Computed values

formula, symmetry, theory, E_f [eV/atom]
Au1 Cu1 Ga1 In1 Te4, I-4, optB88-vdW, -0.20
NiNbVO6, P1, r²SCAN, -2.33